Simulation summary

rhombohedral P2S4Zr5 [R-3m], As atom occupying a P lattice site, 1 in every 6 substituted by r2SCAN+D3(BJ) -> unit-cell edge length a 3.622 angstrom, cell length c 56.13 angstrom, average distance from the impurity site to the 6 nearest atoms 2.665 angstrom, relative variation of the volume per atom 0.728 %
orthorhombic CoFe4NiSn6 [Immm] by DFT (PBEsol) -> mean interatomic distance between nickel and its 10 nearest neighbouring atoms 2.611 angstrom